Simulation summary

Formula; Space group; Case; Method; Remark; Result
Ir2RhGa6; P-3m1; Cd substituting for Ga (next to 4 Ir), 1 in 24; WC; -; density of states within about 0.4 eV of the Fermi level 0.416 states/eV per atom
Hf2SSe3; P2/m; sheet, 1 layer; MS-PBEl; -; ionization energy 5.74 eV
Sr₂NbN₃; C2/c; Hf_Nb center, substituted fraction x = 1/4; DFT-HSE06; -; "calculated widest gap near the Fermi level 2.093 eV; calculated gap between filled and empty levels 1.113 eV; net spin moment of the cell 1 μB; largest spin moment on one atom 0.624 μB"
(1 1 0) Ca₃Mg₄Sc surface; P4/mmm; 10.7 Å thick film; DFT-r2SCAN; -; density of states within about 0.2 eV of the Fermi level 0.929 states/eV per atom
ScSbSe₂Te; Cm; -; HSE06+D3; -; calculated band gap 1.11 eV
(1 1 0) Ti₂CoPd surface; P4/mmm; 5.9 Å thick film; DFT-r2SCAN; doubtful; net moment 0.09 μB/atom
La₂Pd₄Ge₃As; P4mm; V_La⁰ center (next to 4 As, 4 Ge and 8 Pd), 30-atom simulation cell, with respect to the elemental phases; DFT-r2SCAN; -; defect formation energy 4.67 eV
ordered Mg₀.₂₅Cd₀.₇₅O; Cmmm; V_Cd⁰ center (site 1 of 2), 32-atom simulation cell, with respect to the elemental phases; DFT-PBEsol; -; defect formation energy 3.12 eV
hexagonal lithium peroxide; P6₃/mmc; Rh_Li center (site 2 of 2), substituted fraction x = 1/16; DFT-PBEsol; -; substitution energy 2.05 eV
ZrAuZn2; F-43m; Cd substituting for Zn (next to 4 Au and 4 Zn), 1 in 16; DFT-PBEsol; -; density of states within about 0.4 eV of the Fermi level 0.343 states/eV per atom
SrIrCoSi₂; I-4m2; Rh_Co center, substituted fraction x = 1/5; DFT-r2SCAN; -; "lattice constant a 4.052 Å; lattice constant c 10.60 Å; mean distance from the doped site to its 4 nearest neighbours 2.406 Å; change in volume per atom 0.809 %"
HfSTe; -; freestanding sheet; WC; -; work function 5.05 eV
(1 0 0) In₂TeS₄ surface; I4/m; 10.9 Å thick film; DFT-r2SCAN; -; surface energy 0.26 J/m2
Ag₂GaAl₄; R-3m; -; DFT-PBEsol; without LO-TO splitting; top optical phonon 327 cm-1
VPd₅Au₂; I4/mmm; Pd_V⁰ center, 32-atom host supercell; HSE12s; doubtful: a missing or small moment may come from starting with too little spin, or none; density of states within about 0.4 eV of the Fermi level 0.454 states/eV per atom
TaW8Mo3; C2/m; neutral W-on-Mo antisite (next to 1 Mo and 7 W), 36-atom cell, from the pure elements; DFT-r2SCAN; -; defect formation energy -0.03 eV
(0 1 0) Hf₄TiC₂N₃ surface; Immm; 9.0 Å thick film; TM; doubtful: it includes the strain energy of another functional's geometry; surface energy 1.83 J/m2
SrAuBi; F-43m; -; DFT-PBEsol; -; "lattice constant a 7.060 Å; density 9.317 g/cm³; mean distance to the nearest neighbour 3.057 Å; shortest distance between two atoms 3.057 Å"
Be₄Si₄SbNAs₆; P1; -; DFT-r2SCAN; doubtful: the gap is so narrow that the bands may be inverted; hole mass (harmonic mean over directions) 0.244 m_e
HfPtSi; P21/m; (010) surface, 5.8 Å film; DFT-r2SCAN; -; density of states within about 0.2 eV of the Fermi level 0.540 states/eV per atom
Mo₇Ag; P4/mmm; V_Mo⁰ center (site 3 of 3), 32-atom host supercell; HSE12s; -; density of states within about 0.4 eV of the Fermi level 0.693 states/eV per atom
KP₂BiS₆; P2₁; Se_S center (site 2 of 6), substituted fraction x = 1/24; DFT-r2SCAN; -; substitution energy 0.34 eV
Zr₈Ga₄CN₃; P-3m1; -; MS-B86bl; -; density of states within about 0.4 eV of the Fermi level 0.338 states/eV per atom
Hf4AuZnC2; P-6m2; B substituting for C, 1 in 8; DFT-HSE06; -; substitution energy 1.20 eV